dissociation step *CHC → *CH + *C on the (211) facet of Rh by harmonic transition-state theory on RPBE//rev-vdW-DF2 → log10 of the forward rate constant in s⁻¹ at 200 °C -2.1, log10 of the forward rate constant in s⁻¹ at 300 °C 0.6, log10 of the forward rate constant in s⁻¹ at 400 °C 2.5, lg(k_rev/s⁻¹) at 300 °C, site-normalised, unit coverages 0.8
the reaction CH2C(CH2)CH2O* → CH2C(CH2)CHO* + H* on Ru(10-11) by harmonic transition-state theory on rev-vdW-DF2 (remark: this method missed its lab check on barriers; the saddle is mainly another motion than the bond's breaking) → log10 of the forward rate constant in s⁻¹ at 200 °C 9.0, log10 of the forward rate constant in s⁻¹ at 300 °C 9.6, log10 of the forward rate constant in s⁻¹ at 400 °C 10.1, lg(k_rev/s⁻¹) at 300 °C, site-normalised, unit coverages 3.1